Simulation summary

the reaction Ru(Me-amd)* → Ru* + Me-amd* on Ru/Si-terminated CsCl-type RuSi(110) (Me-amd: N,N'-dimethylacetamidinate) was studied in rev-vdW-DF2, where its Ru-N distance in the transition state (breaking bond) equals 3.23 Å, its magnitude of the transition state's imaginary frequency (rigid slab) equals 65 cm-1, its net Bader charge on the adsorbate in the transition state equals -1.14 e and its zero-point correction to the forward barrier equals 0.04 eV.
Within rev-vdW-DF2, the reaction Ru(Me-amd)2(CO)2* + O* → Ru(Me-amd)(CO)2* + CH3NC(CH3)(O)NCH3* on Ru(10-11) (Me-amd: N,N'-dimethylacetamidinate) (remark: the saddle is only one stage's, and another may be higher; DFT didn't follow the whole path) is found to have a Ru-N distance in the transition state (breaking bond) of 2.84 Å, a C-O distance in the transition state (forming bond) of 1.46 Å, a magnitude of the transition state's imaginary frequency (rigid slab) of 208 cm-1, a net Bader charge on the adsorbate in the transition state of -1.72 e and a zero-point correction to the forward barrier of 0.01 eV.